At the r2SCAN meta-GGA level, tetragonal Co$_{4}$Be$_{3}$P (P4/mmm) shows a density of 6.99 g/cm³, an energy above competing phases of -21 meV/atom, a cohesive energy of 4.59 eV/atom and a states at Fermi level of 0.19 per eV per atom.